Computed values

With learned potential, on a structure that it relaxed and DFT didn't, we obtain for BaRuP₂O₇(001) (P2₁/c, #14) an adsorption energy of H by a learned potential, on a structure that it relaxed and DFT didn't of -0.79 eV.

With learned potential, on a structure that it relaxed and DFT didn't, we obtain for MgCo₁₀Zn₄Si₅(001) (P4/m, #83) (slab: large) an adsorption energy of H by a learned potential, on a structure that it relaxed and DFT didn't of -0.46 eV.

With learned potential, on a structure that it relaxed and DFT didn't, we obtain for Zr₃V₂Sn₃N(101̄0) (P6₃/mcm, #193) (slab: large) an adsorption energy of H by a learned potential, on a structure that it relaxed and DFT didn't of -0.92 eV.

Calculations on W₂SiB₂(001) (Pmmn, #59) with learned potential, on a structure that it relaxed and DFT didn't yield an adsorption energy of H by a learned potential, on a structure that it relaxed and DFT didn't of -0.12 eV.

Calculations on Os₂Ga₅Si(111) (Pnnm, #58) (slab: large) with learned potential, on a structure that it relaxed and DFT didn't yield an adsorption energy of H by a learned potential, on a structure that it relaxed and DFT didn't of -0.77 eV, an adsorption energy of S by a learned potential, on a structure that it relaxed and DFT didn't of -1.46 eV and an adsorption energy of H less that of S by a learned potential, on a structure that it relaxed and DFT didn't of 0.69 eV.

With learned potential, on a structure that it relaxed and DFT didn't, we obtain for the (001) surface of Ti2TaC3 (Cmmm) (slab: large) an adsorption energy of H by a learned potential, on a structure that it relaxed and DFT didn't of -0.29 eV.

Calculations on Ir₃PtSn₄(101) (P2₁/c, #14) (slab: large) with learned potential, on a structure that it relaxed and DFT didn't yield an adsorption energy of H by a learned potential, on a structure that it relaxed and DFT didn't of -0.78 eV, an adsorption energy of S by a learned potential, on a structure that it relaxed and DFT didn't of -1.03 eV and an adsorption energy of H less that of S by a learned potential, on a structure that it relaxed and DFT didn't of 0.25 eV.

With learned potential, on a structure that it relaxed and DFT didn't, we obtain for Ti₃ZnGa₈(113) (P4/mmm, #123) (slab: large) an adsorption energy of H by a learned potential, on a structure that it relaxed and DFT didn't of -0.11 eV, an adsorption energy of N by a learned potential, on a structure that it relaxed and DFT didn't of -0.14 eV and an adsorption energy of H less that of N by a learned potential, on a structure that it relaxed and DFT didn't of 0.03 eV.

Calculations on Zr₃SeS₄(0001) (R3̄m, #166) (slab: large) with learned potential, on a structure that it relaxed and DFT didn't yield an adsorption energy of H by a learned potential, on a structure that it relaxed and DFT didn't of 1.06 eV, an adsorption energy of O by a learned potential, on a structure that it relaxed and DFT didn't of 0.56 eV and an adsorption energy of S by a learned potential, on a structure that it relaxed and DFT didn't of 1.69 eV.

Calculations on Pd₄P₅S₃(010) (P2₁, #4) (slab: large) with learned potential, on a structure that it relaxed and DFT didn't yield an adsorption energy of H by a learned potential, on a structure that it relaxed and DFT didn't of -1.05 eV, an adsorption energy of S by a learned potential, on a structure that it relaxed and DFT didn't of -0.22 eV and an adsorption energy of H less that of S by a learned potential, on a structure that it relaxed and DFT didn't of -0.84 eV.

With learned potential, on a structure that it relaxed and DFT didn't, we obtain for PdTl₂In(100) (Cmce, #64) an adsorption energy of H by a learned potential, on a structure that it relaxed and DFT didn't of 0.57 eV, an adsorption energy of CO by a learned potential, on a structure that it relaxed and DFT didn't of -0.09 eV and an adsorption energy of H less that of CO by a learned potential, on a structure that it relaxed and DFT didn't of 0.67 eV.

Calculations on Co₇Si₁₈(0001) (R3̄m, #166) (slab: large) with learned potential, on a structure that it relaxed and DFT didn't yield an adsorption energy of H by a learned potential, on a structure that it relaxed and DFT didn't of -0.80 eV, an adsorption energy of S by a learned potential, on a structure that it relaxed and DFT didn't of -1.35 eV and an adsorption energy of H less that of S by a learned potential, on a structure that it relaxed and DFT didn't of 0.56 eV.

With learned potential, on a structure that it relaxed and DFT didn't, we obtain for the (102) surface of Ir2GaGe2 (P-4c2) (slab: large) an adsorption energy of H by a learned potential, on a structure that it relaxed and DFT didn't of -0.45 eV, an adsorption energy of S by a learned potential, on a structure that it relaxed and DFT didn't of -1.01 eV and an adsorption energy of H less that of S by a learned potential, on a structure that it relaxed and DFT didn't of 0.56 eV.

Calculations on V₂AsSe(100) (P6̄m2, #187) (slab: large) with learned potential, on a structure that it relaxed and DFT didn't yield an adsorption energy of H by a learned potential, on a structure that it relaxed and DFT didn't of -0.46 eV, an adsorption energy of S by a learned potential, on a structure that it relaxed and DFT didn't of -2.27 eV and an adsorption energy of H less that of S by a learned potential, on a structure that it relaxed and DFT didn't of 1.81 eV.

Calculations on Hf₈BC₃N₄(011̄2) (R3̄m, #166) with learned potential, on a structure that it relaxed and DFT didn't yield an adsorption energy of H by a learned potential, on a structure that it relaxed and DFT didn't of -0.47 eV, an adsorption energy of N by a learned potential, on a structure that it relaxed and DFT didn't of -0.81 eV and an adsorption energy of H less that of N by a learned potential, on a structure that it relaxed and DFT didn't of 0.34 eV.

Calculations on Mg₂FeTi₃N₆(100) (P2₁/m, #11) (slab: large) with learned potential, on a structure that it relaxed and DFT didn't yield an adsorption energy of H by a learned potential, on a structure that it relaxed and DFT didn't of -0.49 eV, an adsorption energy of OH by a learned potential, on a structure that it relaxed and DFT didn't of -0.08 eV and an adsorption energy of H less that of OH by a learned potential, on a structure that it relaxed and DFT didn't of -0.42 eV.